Simulation summary

DFT-r2SCAN run on Sn₄Ba₃Ge₂ in P3̄m1 finished: Young's modulus E = 61 GPa
r²SCAN+U run on Rh₂Ga₃FeCu₄O₁₁ in P3m1 finished: Young's modulus E = 146 GPa
DFT-r2SCAN run on FeMn₃B₁₆ in P2/m finished: Young's modulus E = 584 GPa
r²SCAN+rVV10 run on Sr₂Li₃NaS₄ in P3m1 finished: Young's modulus E = 72 GPa
DFT-r2SCAN run on C15 Os₂Ce finished: Young's modulus E = 69 GPa
r²SCAN+U run on CoZnO₂ in P3m1 finished: Young's modulus E = 105 GPa
r²SCAN+U+rVV10 run on Co2B6O9F3(NO3) in P3 finished: Young's modulus E = 89 GPa
DFT-r2SCAN run on Ga₅K₁₂Ge₇H₄₁ in Pm finished: Young's modulus E = 19 GPa